Relaxed structures from a DFT study of a Si dangling bond (backed by two N and one O) near the interface of Si4O5N2 on Si(001)

They can include metastable forms and reference structures, such as a clean host or a free molecule. Learned potentials proposed many of the starting structures, and made any amorphous part.

A reaction's end (H7N22O54SSi154, net moment 1 μB), relaxed in r2SCAN under constraints:
238
Lattice="11.5491 0 0 0 11.5491 0 -0.5436 -0.5228 28.8671" pbc="T T T"
O 10.889 7.305 0.163
O 3.282 11.337 0.328
O 0.37 11.361 0.294
Si 10.275 11.429 0.495
Si 9.286 3.853 0.59
O 5.15 6.037 0.602
Si 4.923 11.263 0.635
Si 2.183 3.58 0.67
Si 4.556 7.542 0.656
Si 5.198 3.306 0.853
Si 9.446 7.461 1.005
Si 2.256 7.592 1.02
Si 1.82 11.362 1.117
Si 9.542 1.794 1.818
O 5.542 8.088 1.834
Si 1.77 5.537 2.035
Si 9.532 9.591 1.96
Si 5.47 1.465 2.141
Si 5.466 5.257 2.054
Si 1.817 1.836 2.232
Si 9.354 5.532 2.237
Si 5.514 9.675 2.292
Si 1.798 9.432 2.375
Si 7.568 1.724 3.268
Si 11.335 1.863 3.414
Si 7.376 5.618 3.434
Si 11.38 5.567 3.434
Si 7.599 9.661 3.391
Si 3.632 5.567 3.51
Si 11.319 9.46 3.511
Si 3.678 1.728 3.63
Si 3.667 9.571 3.739
Si 7.482 3.653 4.737
Si 7.484 7.622 4.712
Si 7.569 -0.062 4.822
Si 11.338 7.505 4.814
Si 11.348 11.451 4.782
Si 3.684 3.689 4.914
Si 11.361 3.706 4.86
Si 3.682 7.519 4.875
Si 3.627 11.451 5.051
Si 9.393 7.536 6.139
Si 9.465 -0.107 6.194
Si 1.731 3.683 6.233
Si 5.629 3.67 6.215
Si 9.4 3.699 6.164
Si 1.72 7.535 6.184
Si 5.625 7.559 6.185
Si 5.644 11.425 6.22
Si 1.653 -0.114 6.251
Si 5.637 5.626 7.546
Si 9.406 5.629 7.537
Si 1.697 9.474 7.531
Si 9.434 9.479 7.512
Si 1.713 1.78 7.609
Si 5.616 1.764 7.592
Si 9.443 1.791 7.571
Si 1.733 5.627 7.572
Si 5.607 9.481 7.552
Si 3.67 1.748 8.916
Si 7.526 1.754 8.943
Si 3.687 5.629 8.907
Si 7.522 5.625 8.943
Si 11.344 5.628 8.918
Si 3.637 9.492 8.865
Si 7.528 9.484 8.91
Si 11.349 9.481 8.901
Si 11.355 1.775 8.955
Si 3.652 7.591 10.244
Si -0.179 -0.167 10.306
Si 3.653 -0.175 10.277
Si 7.518 -0.166 10.319
Si -0.182 3.694 10.285
Si 3.68 3.673 10.251
Si 7.514 3.678 10.27
Si -0.179 7.58 10.265
Si 7.524 7.573 10.277
Si 9.431 3.638 11.607
Si 1.766 3.652 11.62
Si 5.591 3.679 11.623
Si 1.743 7.548 11.646
Si 9.46 7.592 11.621
Si 5.572 7.65 11.6
Si 1.759 -0.181 11.68
Si 5.557 -0.171 11.657
Si 9.455 -0.166 11.678
Si 9.485 5.601 12.839
Si 5.529 5.688 12.842
Si 5.558 1.749 13.007
Si 1.743 1.75 13.041
Si 9.443 1.755 13.042
Si 1.759 5.574 12.952
Si 1.8 9.449 13.069
Si 5.61 9.509 13.103
Si 9.447 9.477 13.065
Si 7.514 5.775 14.025
Si -0.201 5.411 14.243
Si 3.689 5.656 14.311
Si -0.181 1.699 14.425
Si 7.481 1.711 14.362
Si 3.665 1.808 14.422
Si -0.154 9.394 14.388
Si 3.708 9.44 14.517
Si 7.554 9.606 14.503
Si 7.335 3.851 15.251
Si -0.109 7.333 15.518
Si 7.54 7.535 15.589
Si -0.198 -0.252 15.78
Si 3.718 -0.11 15.786
Si -0.232 3.59 15.839
Si 3.622 3.79 15.756
Si 3.733 7.455 15.873
Si 7.62 -0.032 16.034
Si 9.086 3.834 16.696
Si 5.646 4.424 16.789
Si 9.506 7.046 16.761
Si 5.783 6.779 16.933
Si 1.689 6.855 16.942
Si 1.729 0.137 16.997
H 1.714 1.636 17.045
Si 1.736 4.327 17.121
Si 5.568 -0.054 17.262
N 9.285 5.391 17.391
Si 9.678 -0.069 17.456
O 8.311 2.711 17.685
O 5.355 10.069 18.113
O 1.352 7.859 18.209
O 6.08 3.924 18.334
N 5.661 1.326 18.397
N 9.823 7.575 18.4
O 9.525 10.179 18.418
O 10.215 1.099 18.514
O 6.27 6.946 18.497
Si 6.938 2.558 18.555
O 2.053 3.635 18.599
Si 9.704 5.95 18.931
Si 1.834 -0.105 19.324
Si 9.433 8.886 19.39
N 3.575 -0.128 19.488
O 11.113 5.341 19.459
O 3.408 8.639 19.528
Si 4.437 9.899 19.471
Si 1.799 8.342 19.683
Si 4.557 1.28 19.765
N 1.025 1.417 19.935
Si 7.146 7.032 19.86
Si 10.848 1.283 20.016
O 7.528 2.253 20.021
N 7.846 8.614 19.966
Si 1.911 2.946 20.079
N 8.482 5.889 20.105
N 1.18 9.961 20.074
O 1.357 7.009 20.608
O 7.624 -0.352 20.745
N 3.423 2.332 20.677
O 10.387 8.974 20.75
O 5.485 9.645 20.669
Si 0.431 5.629 20.808
O 10.554 -0.053 20.859
O 10.196 2.481 20.907
H 6.157 6.829 20.92
O 1.308 4.22 20.994
Si 7.063 9.702 20.999
Si 7.148 1.144 21.157
Si -0.131 10.173 21.19
N 5.478 1.201 21.269
Si 8.999 5.63 21.718
N 10.739 5.847 22.026
Si 3.999 1.409 22.105
O 8.601 4.136 22.188
S 3.353 10.883 22.249
Si 9.272 2.672 22.251
O 8.055 1.604 22.409
H 1.92 8.33 22.43
O 8.073 6.672 22.552
O 7.309 9.248 22.551
O 0.377 10.399 22.719
Si 7.207 7.811 23.299
H 4.115 10.661 23.335
O 5.608 7.455 23.365
O 3.867 1.956 23.63
O 10.135 2.522 23.597
H 1.272 4.773 23.748
Si 10.939 6.166 23.716
O 10.747 7.751 24.064
Si 0.898 10.924 24.203
H 7.045 4.396 24.337
N 0.845 5.486 24.326
O 3.201 8.116 24.366
O 9.624 5.535 24.456
O -0.126 0.54 24.624
O 2.298 0.066 24.678
Si 4.684 7.528 24.695
N 7.804 7.761 24.908
Si 3.496 1.084 25.004
Si 10.39 1.708 24.966
N 0.821 9.49 25.132
N 7.089 4.967 25.169
Si 8.365 6.098 25.313
Si 10.847 8.764 25.337
O 4.583 6.041 25.369
O 9.732 9.933 25.436
O 4.833 0.283 25.46
O 9.1 0.972 25.62
Si 2.152 8.538 25.561
N 5.349 8.636 25.828
O 10.94 2.792 26.019
Si 1.325 5.588 25.985
Si 7.032 8.849 26.028
N 7.221 10.575 26.018
O 3.027 2.069 26.178
Si 5.721 5.175 26.173
O 1.767 7.119 26.238
Si 8.847 11.045 26.242
O 2.481 4.56 26.456
Si 5.887 -0.065 26.669
O 10.832 7.93 26.717
O 2.929 9.414 26.663
N 5.094 3.719 26.828
N 8.842 6.165 26.942
N -0.023 5.275 27.012
Si 3.402 3.376 27.072
Si 4.421 9.116 27.18
O 6.444 1.317 27.306
Si -0.41 3.637 27.372
O 6.27 6.079 27.414
Si 10.428 6.525 27.427
O 7.45 8.409 27.542
O 9.189 11.034 27.834
Si 6.07 2.777 27.943
Si 7.61 6.824 27.946
N 5.076 10.544 27.898
O 0.738 2.863 28.193
O 4.336 7.896 28.219
O 9.909 3.631 28.387
O 7.444 3.45 28.464
H 1.19 7.309 28.533
N 3.189 3.037 28.774

A reaction's end (H7N22O54SSi154, net moment 1 μB), relaxed in r2SCAN:
238
Lattice="11.5491 0 0 0 11.5491 0 -0.5436 -0.5228 28.8671" pbc="T T T"
O 10.901 7.316 0.13
O 0.39 11.324 0.315
O 3.302 11.293 0.334
Si 10.297 11.396 0.535
Si 2.214 3.526 0.634
Si 9.298 3.818 0.552
O 5.12 6.007 0.574
Si 4.549 7.521 0.647
Si 4.945 11.228 0.64
Si 5.189 3.26 0.79
Si 9.468 7.432 0.997
Si 2.256 7.573 1.033
Si 1.844 11.327 1.131
Si 9.563 1.777 1.819
O 5.549 8.048 1.824
Si 5.459 5.213 2.012
Si 1.798 5.496 2.013
Si 9.547 9.555 1.975
Si 5.486 1.448 2.124
Si 1.846 1.81 2.229
Si 9.385 5.493 2.212
Si 5.532 9.634 2.291
Si 1.814 9.405 2.398
Si 7.581 1.707 3.26
Si 11.36 1.848 3.409
Si 11.406 5.532 3.418
Si 7.387 5.584 3.393
Si 7.61 9.628 3.396
Si 3.65 5.538 3.499
Si 11.333 9.435 3.524
Si 3.703 1.708 3.628
Si 3.691 9.543 3.747
Si 7.494 3.637 4.726
Si 7.495 7.582 4.699
Si 7.579 -0.081 4.814
Si 11.354 7.472 4.809
Si 11.361 11.435 4.78
Si 3.699 3.669 4.913
Si 11.379 3.687 4.86
Si 3.697 7.488 4.874
Si 3.645 11.432 5.05
Si 9.405 7.51 6.131
Si 1.746 3.669 6.235
Si 5.644 3.66 6.212
Si 9.412 3.687 6.158
Si 1.733 7.514 6.184
Si 5.64 7.536 6.182
Si 1.667 11.422 6.247
Si 5.658 11.414 6.221
Si 9.475 11.431 6.188
Si 9.417 5.613 7.54
Si 1.706 9.461 7.525
Si 5.617 9.466 7.545
Si 9.443 9.463 7.499
Si 1.722 1.767 7.609
Si 5.626 1.755 7.591
Si 9.451 1.78 7.567
Si 1.743 5.613 7.579
Si 5.648 5.611 7.554
Si 3.677 1.742 8.916
Si 7.536 1.749 8.941
Si 3.696 5.622 8.915
Si 7.534 5.618 8.95
Si 11.352 5.619 8.926
Si 3.645 9.486 8.86
Si 7.539 9.478 8.901
Si 11.355 9.474 8.895
Si 11.362 1.768 8.955
Si 3.657 7.592 10.246
Si -0.177 -0.173 10.307
Si 3.656 -0.18 10.276
Si 7.524 -0.172 10.314
Si -0.177 3.683 10.294
Si 3.682 3.666 10.256
Si 7.523 3.67 10.276
Si -0.175 7.579 10.268
Si 7.533 7.576 10.275
Si 1.77 3.648 11.634
Si 9.436 3.633 11.62
Si 5.595 3.676 11.622
Si 9.463 7.605 11.627
Si 5.58 7.661 11.596
Si 1.762 -0.181 11.682
Si 5.563 -0.169 11.652
Si 9.454 -0.165 11.68
Si 1.746 7.557 11.651
Si 9.478 5.611 12.834
Si 5.53 5.695 12.825
Si 5.563 1.748 13.007
Si 1.756 5.582 12.953
Si 1.747 1.744 13.057
Si 9.443 1.747 13.059
Si 1.8 9.458 13.082
Si 5.614 9.52 13.105
Si 9.447 9.492 13.081
Si 7.504 5.78 14.019
Si -0.215 5.44 14.237
Si 3.697 5.67 14.295
Si -0.18 1.698 14.443
Si 7.473 1.714 14.379
Si 3.679 1.8 14.432
Si -0.154 9.423 14.41
Si 3.715 9.455 14.526
Si 7.549 9.628 14.517
Si 7.316 3.862 15.253
Si -0.133 7.359 15.526
Si 7.51 7.544 15.576
Si 3.62 3.803 15.728
Si -0.169 -0.237 15.835
Si 3.751 -0.109 15.821
Si -0.265 3.615 15.817
Si 3.73 7.466 15.865
Si 7.615 -0.015 16.073
Si 9.058 3.856 16.706
Si 5.629 4.43 16.794
Si 9.464 7.077 16.754
Si 5.77 6.784 16.945
Si 1.68 6.878 16.922
Si 1.776 0.172 17.044
H 1.751 1.669 17.033
Si 1.708 4.367 17.035
Si 5.571 -0.05 17.349
N 9.253 5.421 17.397
Si 9.683 -0.018 17.49
O 8.285 2.712 17.679
O 1.377 7.851 18.222
O 6.065 3.923 18.334
O 5.318 10.11 18.253
N 9.728 7.636 18.393
O 10.253 1.139 18.549
N 5.634 1.315 18.477
O 2.006 3.673 18.497
O 6.262 6.958 18.508
O 9.45 10.251 18.466
Si 6.915 2.555 18.57
Si 9.659 6.009 18.928
Si 1.86 -0.043 19.39
O 11.1 5.471 19.432
Si 9.355 8.939 19.405
O 3.401 8.667 19.604
Si 4.415 9.936 19.616
Si 1.789 8.394 19.682
N 3.554 -0.112 19.76
Si 4.531 1.304 19.886
N 1.078 1.502 19.945
Si 7.112 7.049 19.888
Si 10.902 1.345 20.045
O 7.565 2.273 20.02
Si 1.954 3.06 20.001
N 7.774 8.65 20.012
N 1.16 10.002 20.04
N 8.463 5.913 20.124
N 3.521 2.584 20.551
O 1.323 7.137 20.679
O 10.341 9.033 20.743
O 7.557 -0.331 20.784
Si 0.422 5.736 20.776
O 10.606 0.015 20.909
O 10.232 2.535 20.935
O 1.34 4.363 20.854
H 6.122 6.823 20.941
O 5.408 9.697 20.867
Si 7.016 9.725 21.087
Si 7.148 1.189 21.167
Si -0.13 10.195 21.166
N 5.485 1.329 21.333
Si 9.011 5.642 21.726
N 10.751 5.887 22.021
Si 4.447 2.495 22.095
O 8.65 4.15 22.236
Si 9.294 2.672 22.276
O 8.064 1.626 22.414
O 8.088 6.671 22.571
O 7.346 9.26 22.616
O 0.502 10.341 22.659
S 1.626 2.968 23.174
H 0.454 3.599 23.191
Si 7.231 7.808 23.33
O 5.637 7.44 23.37
O 4.065 1.825 23.543
O 10.125 2.423 23.624
H 1.61 5.57 23.709
Si 10.932 6.281 23.703
O 10.637 7.87 23.947
Si 0.994 10.848 24.141
O 2.505 -0.115 24.281
H 7.072 4.389 24.298
N 0.855 5.721 24.368
O 3.207 8.04 24.361
H 1.606 2.741 24.494
O 9.688 5.573 24.484
O 0.013 0.473 24.666
Si 4.704 7.495 24.694
Si 3.622 0.94 24.833
N 7.825 7.732 24.936
Si 10.475 1.62 24.976
N 0.872 9.428 25.102
N 7.124 4.93 25.151
O 4.609 5.993 25.344
Si 8.385 6.075 25.319
Si 10.871 8.755 25.293
O 4.902 0.158 25.428
O 9.783 9.919 25.487
Si 2.196 8.48 25.582
O 9.19 0.918 25.666
N 5.368 8.593 25.838
O 3.07 1.923 26.023
O 11.033 2.75 25.979
Si 1.358 5.599 26.02
N 7.267 10.524 26.047
Si 5.739 5.118 26.145
Si 7.049 8.806 26.053
Si 8.883 11.004 26.29
O 2.451 4.435 26.354
O 1.928 7.078 26.374
O 10.892 7.82 26.607
O 2.963 9.434 26.629
Si 5.925 -0.118 26.667
N 5.099 3.646 26.758
Si 3.403 3.249 26.949
N 0.005 5.231 27.015
N 8.85 6.119 26.95
Si 4.437 9.099 27.178
O 6.476 1.278 27.277
Si -0.386 3.588 27.347
O 6.278 6.005 27.407
Si 10.441 6.479 27.404
O 7.444 8.349 27.568
Si 6.077 2.734 27.903
N 5.104 10.516 27.905
O 9.194 10.992 27.882
Si 7.608 6.761 27.955
O 0.714 2.791 28.204
O 4.33 7.883 28.217
O 9.886 3.574 28.303
O 7.432 3.42 28.458
H 1.171 7.317 28.561
N 3.19 2.942 28.673

A reaction's end (H7N22O54SSi154, net moment 1 μB), relaxed in r2SCAN:
238
Lattice="11.5491 0 0 0 11.5491 0 -0.5436 -0.5228 28.8671" pbc="T T T"
O 10.881 7.295 0.164
O 0.365 11.346 0.293
O 3.274 11.314 0.321
Si 10.27 11.413 0.492
Si 9.272 3.84 0.583
O 5.116 6.013 0.594
Si 4.915 11.236 0.629
Si 2.17 3.552 0.654
Si 4.536 7.523 0.657
Si 5.17 3.275 0.838
Si 9.437 7.446 1.005
Si 2.239 7.58 1.025
Si 1.815 11.345 1.115
Si 9.533 1.782 1.811
O 5.529 8.063 1.833
Si 5.443 5.231 2.041
Si 1.763 5.517 2.025
Si 9.522 9.578 1.957
Si 5.458 1.444 2.136
Si 1.809 1.82 2.228
Si 9.351 5.516 2.234
Si 5.504 9.652 2.287
Si 1.788 9.42 2.38
Si 7.557 1.715 3.261
Si 11.326 1.855 3.408
Si 7.362 5.603 3.418
Si 11.376 5.556 3.429
Si 7.588 9.65 3.386
Si 3.62 5.556 3.506
Si 11.308 9.454 3.511
Si 3.669 1.718 3.627
Si 3.659 9.562 3.738
Si 7.472 3.646 4.73
Si 7.473 7.609 4.701
Si 7.558 -0.069 4.816
Si 11.33 7.498 4.809
Si 11.337 11.446 4.78
Si 3.674 3.681 4.911
Si 11.353 3.699 4.856
Si 3.672 7.51 4.871
Si 3.616 11.444 5.049
Si 9.382 7.533 6.131
Si 1.643 -0.114 6.249
Si 9.453 -0.106 6.189
Si 1.722 3.681 6.231
Si 5.62 3.671 6.21
Si 9.39 3.699 6.158
Si 1.71 7.535 6.182
Si 5.616 7.557 6.179
Si 5.634 11.426 6.216
Si 5.628 5.628 7.544
Si 9.397 5.63 7.533
Si 1.687 9.476 7.529
Si 5.596 9.483 7.545
Si 9.423 9.479 7.504
Si 1.703 1.781 7.607
Si 5.606 1.767 7.587
Si 9.433 1.794 7.565
Si 1.723 5.629 7.57
Si 3.661 1.757 8.913
Si 7.516 1.763 8.937
Si 3.678 5.638 8.906
Si 7.513 5.634 8.941
Si 11.334 5.636 8.915
Si 3.629 9.5 8.862
Si 7.518 9.494 8.902
Si 11.337 9.489 8.896
Si 11.345 1.784 8.951
Si 3.67 3.683 10.25
Si 3.644 7.602 10.243
Si -0.191 -0.157 10.303
Si 3.644 -0.164 10.274
Si 7.507 -0.155 10.311
Si -0.192 3.703 10.283
Si 7.505 3.688 10.267
Si -0.19 7.591 10.263
Si 7.515 7.588 10.271
Si 1.756 3.67 11.62
Si 5.583 3.695 11.62
Si 9.422 3.654 11.606
Si 1.733 7.568 11.643
Si 9.448 7.615 11.617
Si 5.567 7.668 11.599
Si 1.75 -0.163 11.675
Si 5.55 -0.153 11.654
Si 9.44 -0.148 11.672
Si 9.467 5.623 12.829
Si 5.524 5.706 12.838
Si 1.747 5.596 12.95
Si 1.733 1.768 13.039
Si 5.551 1.768 13.006
Si 9.432 1.77 13.041
Si 1.792 9.471 13.068
Si 5.604 9.531 13.101
Si 9.437 9.503 13.064
Si 7.503 5.788 14.031
Si -0.224 5.449 14.23
Si 3.683 5.685 14.302
Si -0.192 1.72 14.422
Si 7.473 1.736 14.367
Si 3.658 1.832 14.418
Si -0.163 9.433 14.387
Si 3.701 9.47 14.515
Si 7.547 9.632 14.505
Si 7.319 3.871 15.271
Si -0.13 7.374 15.507
Si 7.525 7.558 15.585
Si 3.603 3.82 15.742
Si -0.188 -0.221 15.797
Si 3.72 -0.081 15.79
Si -0.27 3.625 15.813
Si 3.726 7.486 15.866
Si 7.622 -0.003 16.039
Si 9.065 3.866 16.725
Si 5.62 4.452 16.794
Si 9.49 7.086 16.76
Si 5.774 6.805 16.939
Si 1.673 6.894 16.915
Si 1.742 0.184 17.018
H 1.724 1.683 17.037
Si 1.687 4.387 17.049
Si 5.573 -0.015 17.266
N 9.289 5.431 17.398
Si 9.684 -0.028 17.468
O 8.306 2.759 17.75
O 5.34 10.12 18.136
O 1.352 7.858 18.218
O 6.054 3.961 18.338
N 5.646 1.356 18.398
N 9.798 7.63 18.397
O 9.501 10.234 18.444
O 10.235 1.125 18.532
O 1.948 3.728 18.536
O 6.279 6.978 18.498
Si 6.909 2.598 18.584
Si 9.709 6.004 18.933
Si 1.846 -0.042 19.357
Si 9.416 8.933 19.4
O 11.136 5.44 19.455
O 3.407 8.679 19.532
Si 4.425 9.948 19.484
N 3.566 -0.093 19.603
Si 1.798 8.382 19.674
Si 4.533 1.353 19.763
N 1.043 1.495 19.941
Si 7.149 7.061 19.866
Si 10.867 1.327 20.034
Si 1.919 3.052 20.015
N 7.828 8.659 19.978
O 7.429 2.295 20.077
N 8.492 5.923 20.109
N 1.195 10 20.062
N 3.486 2.554 20.532
O 1.354 7.11 20.67
O 5.45 9.671 20.706
O 7.557 -0.309 20.813
Si 0.443 5.705 20.815
O 10.387 9.025 20.752
O 10.605 -0.004 20.909
O 10.149 2.502 20.898
H 6.161 6.852 20.925
O 1.327 4.304 20.971
Si 7.045 9.724 21.034
Si 7.041 1.185 21.217
Si -0.099 10.2 21.184
N 5.36 1.205 21.304
Si 9.012 5.641 21.719
N 10.747 5.869 22.03
H 2.741 0.681 22.05
Si 3.863 1.618 22.061
O 8.614 4.154 22.206
Si 9.241 2.671 22.257
O 7.982 1.653 22.443
H 3.478 9.885 22.401
O 8.09 6.672 22.557
O 7.309 9.221 22.565
O 0.539 10.377 22.678
S 4.531 10.322 23.109
Si 7.204 7.783 23.312
O 5.627 7.354 23.379
O 3.944 2.065 23.636
O 10.143 2.458 23.57
H 1.317 4.817 23.733
Si 10.943 6.163 23.724
O 10.766 7.752 24.063
Si 0.955 10.902 24.188
H 7.043 4.382 24.332
N 0.843 5.477 24.335
O 2.433 0 24.424
O 3.164 7.991 24.371
O 9.633 5.533 24.466
O -0.033 0.537 24.636
Si 4.678 7.476 24.692
Si 3.548 1.092 24.919
N 7.811 7.742 24.917
Si 10.425 1.675 24.95
N 0.844 9.482 25.134
N 7.095 4.935 25.177
Si 8.363 6.077 25.32
Si 10.862 8.757 25.34
O 4.579 5.991 25.38
O 9.747 9.922 25.422
O 4.861 0.339 25.503
O 9.138 0.932 25.599
Si 2.155 8.488 25.564
N 5.346 8.581 25.832
O 10.948 2.779 25.993
Si 1.319 5.562 25.996
Si 7.024 8.819 26.032
N 7.223 10.547 26.021
O 2.968 2.016 26.112
Si 5.717 5.125 26.176
Si 8.852 11.018 26.235
O 1.75 7.094 26.281
O 2.466 4.517 26.447
O 2.942 9.395 26.633
Si 5.902 -0.078 26.689
O 10.826 7.917 26.716
N 5.082 3.656 26.808
N 8.835 6.145 26.949
Si 3.379 3.308 27.03
N -0.036 5.254 27.014
Si 4.424 9.087 27.174
O 6.488 1.28 27.356
Si -0.429 3.614 27.357
O 6.263 6.025 27.426
Si 10.421 6.511 27.428
O 7.428 8.376 27.55
O 9.191 11.009 27.827
Si 6.06 2.745 27.949
N 5.077 10.516 27.895
Si 7.594 6.79 27.951
O 0.704 2.834 28.194
O 4.316 7.877 28.221
O 9.87 3.594 28.347
O 7.408 3.455 28.49
H 1.171 7.306 28.541
N 3.168 2.979 28.739

A reaction's end (H7N22O54SSi154, net moment 1 μB), relaxed in HSE06:
238
Lattice="11.5491 0 0 0 11.5491 0 -0.5436 -0.5228 28.8671" pbc="T T T"
O 10.9 7.285 0.174
O 0.358 11.347 0.31
O 3.266 11.306 0.325
Si 10.266 11.412 0.504
Si 9.279 3.814 0.606
O 5.111 6.015 0.612
Si 4.908 11.234 0.606
Si 2.188 3.547 0.66
Si 4.541 7.526 0.673
Si 5.17 3.27 0.842
Si 9.458 7.443 1.009
Si 2.247 7.573 1.057
Si 1.811 11.341 1.122
Si 9.546 1.77 1.841
O 5.544 8.069 1.835
Si 1.778 5.505 2.045
Si 9.533 9.575 1.969
Si 5.458 1.434 2.135
Si 5.442 5.227 2.05
Si 1.822 1.816 2.237
Si 9.351 5.511 2.24
Si 5.511 9.659 2.279
Si 1.791 9.421 2.394
Si 7.558 1.708 3.269
Si 11.341 1.85 3.425
Si 11.381 5.548 3.436
Si 7.364 5.6 3.428
Si 7.593 9.649 3.389
Si 3.629 5.552 3.523
Si 11.314 9.453 3.526
Si 3.68 1.711 3.637
Si 3.671 9.564 3.739
Si 7.477 3.641 4.737
Si 7.478 7.609 4.706
Si 7.566 -0.073 4.823
Si 11.338 7.492 4.815
Si 11.349 11.444 4.793
Si 3.686 3.675 4.922
Si 11.361 3.696 4.869
Si 3.682 7.512 4.876
Si 3.628 11.44 5.06
Si 9.389 7.531 6.136
Si 9.462 -0.108 6.196
Si 1.733 3.679 6.24
Si 5.631 3.667 6.221
Si 9.396 3.696 6.166
Si 1.72 7.533 6.186
Si 5.625 7.557 6.187
Si 5.646 11.423 6.226
Si 1.654 11.431 6.259
Si 9.405 5.63 7.537
Si 1.698 9.473 7.536
Si 9.433 9.477 7.51
Si 1.714 1.778 7.614
Si 5.618 1.764 7.596
Si 9.442 1.791 7.573
Si 1.735 5.629 7.576
Si 5.639 5.627 7.55
Si 5.608 9.481 7.555
Si 3.671 1.754 8.919
Si 7.527 1.761 8.946
Si 3.69 5.639 8.911
Si 7.524 5.636 8.948
Si 11.343 5.638 8.919
Si 3.639 9.5 8.867
Si 7.53 9.493 8.91
Si 11.347 9.488 8.901
Si 11.355 1.782 8.957
Si 3.655 7.603 10.248
Si -0.18 -0.159 10.309
Si 3.655 -0.165 10.28
Si 7.52 -0.157 10.321
Si -0.181 3.705 10.283
Si 3.682 3.683 10.25
Si 7.518 3.688 10.272
Si -0.178 7.593 10.269
Si 7.527 7.588 10.28
Si 1.767 3.673 11.618
Si 5.593 3.696 11.619
Si 9.436 3.653 11.609
Si 1.745 7.57 11.649
Si 9.461 7.618 11.626
Si 5.576 7.673 11.603
Si 1.761 -0.164 11.681
Si 5.561 -0.153 11.66
Si 9.454 -0.149 11.68
Si 9.483 5.624 12.831
Si 5.529 5.707 12.834
Si 1.744 1.774 13.035
Si 5.564 1.772 13.005
Si 9.449 1.77 13.047
Si 1.761 5.597 12.951
Si 1.807 9.472 13.077
Si 5.616 9.532 13.111
Si 9.449 9.505 13.077
Si 7.511 5.792 14.017
Si -0.207 5.448 14.232
Si 3.695 5.689 14.305
Si -0.172 1.722 14.427
Si 7.485 1.74 14.366
Si 3.666 1.845 14.409
Si -0.147 9.433 14.396
Si 3.716 9.475 14.528
Si 7.556 9.638 14.518
Si 7.332 3.88 15.259
Si -0.117 7.369 15.513
Si 7.534 7.548 15.576
Si 3.614 3.825 15.741
Si -0.157 -0.217 15.803
Si 3.734 -0.057 15.784
Si -0.255 3.628 15.815
Si 3.741 7.483 15.873
Si 7.63 0.014 16.05
Si 9.073 3.862 16.715
Si 5.636 4.441 16.79
Si 9.495 7.066 16.752
Si 5.793 6.793 16.94
Si 1.687 6.893 16.924
Si 1.771 0.208 17.031
H 1.736 1.706 17.033
Si 1.704 4.387 17.059
Si 5.566 0.014 17.281
N 9.307 5.418 17.409
Si 9.707 -0.009 17.461
O 8.29 2.725 17.691
O 5.282 10.127 18.086
O 1.365 7.853 18.226
O 6.063 3.924 18.326
N 9.79 7.631 18.38
O 9.507 10.248 18.425
O 10.283 1.152 18.509
N 5.649 1.322 18.479
O 1.965 3.731 18.549
O 6.309 6.973 18.494
Si 6.921 2.567 18.576
Si 9.725 6.012 18.936
Si 1.87 -0.037 19.378
Si 9.424 8.944 19.377
O 11.151 5.463 19.47
O 3.413 8.683 19.512
Si 4.431 9.944 19.464
N 3.579 -0.103 19.69
Si 1.805 8.396 19.678
Si 4.547 1.308 19.882
Si 7.176 7.07 19.863
Si 10.912 1.347 20.013
N 1.093 1.505 19.958
O 7.542 2.283 20.036
Si 1.949 3.074 20.035
N 7.851 8.664 19.981
N 8.514 5.934 20.118
N 1.195 10.012 20.057
N 3.522 2.581 20.555
O 5.493 9.692 20.64
O 1.374 7.125 20.677
O 10.394 9.032 20.719
O 7.579 -0.315 20.833
O 10.606 0.006 20.84
Si 0.462 5.728 20.825
O 10.238 2.523 20.908
H 6.178 6.863 20.917
O 1.361 4.331 20.978
Si 7.056 9.721 21.036
Si 7.154 1.204 21.196
Si -0.114 10.213 21.163
N 5.476 1.325 21.359
Si 9.036 5.653 21.727
H 3.807 10.807 21.939
N 10.768 5.893 22.04
Si 4.443 2.522 22.085
H 4.02 8.857 22.052
O 8.679 4.154 22.204
Si 9.333 2.686 22.266
O 8.086 1.657 22.424
O 8.082 6.663 22.557
O 7.251 9.206 22.567
O 0.403 10.413 22.684
S 3.553 9.839 22.822
Si 7.186 7.766 23.313
O 5.609 7.338 23.391
O 3.851 1.988 23.511
O 10.203 2.451 23.594
H 1.322 4.825 23.743
Si 10.951 6.168 23.739
O 10.75 7.745 24.092
Si 0.934 10.888 24.166
O 2.362 0.089 24.361
H 7.083 4.351 24.369
N 0.845 5.474 24.351
O 3.167 7.84 24.427
O 9.637 5.527 24.459
O -0.073 0.477 24.702
Si 4.697 7.405 24.735
Si 3.535 1.086 24.848
N 7.795 7.723 24.915
Si 10.421 1.647 24.979
N 0.861 9.454 25.105
N 7.138 4.905 25.21
Si 8.38 6.075 25.325
O 4.845 0.29 25.395
O 4.634 5.93 25.413
Si 10.873 8.754 25.36
O 9.745 9.901 25.471
O 9.111 0.919 25.601
Si 2.15 8.441 25.564
N 5.341 8.559 25.83
O 10.927 2.744 26.036
Si 1.319 5.542 26.012
Si 7.018 8.806 26.03
N 7.211 10.53 26.013
O 3.031 2.025 26.065
Si 5.772 5.089 26.218
O 1.731 7.072 26.319
Si 8.837 11.009 26.252
O 2.474 4.5 26.447
Si 5.859 -0.098 26.622
O 2.937 9.365 26.611
O 10.856 7.914 26.736
N 5.106 3.639 26.831
N 8.861 6.163 26.948
Si 3.401 3.297 27.021
N -0.036 5.232 27.025
Si 4.412 9.07 27.167
O 6.432 1.254 27.304
Si -0.433 3.598 27.382
Si 10.444 6.508 27.439
O 6.303 5.995 27.464
O 7.422 8.369 27.547
O 9.169 11.017 27.847
N 5.045 10.516 27.859
Si 6.061 2.702 27.956
Si 7.624 6.795 27.956
O 0.705 2.829 28.217
O 4.309 7.876 28.231
O 9.88 3.599 28.387
O 7.426 3.366 28.5
H 1.184 7.283 28.569
N 3.177 2.966 28.73
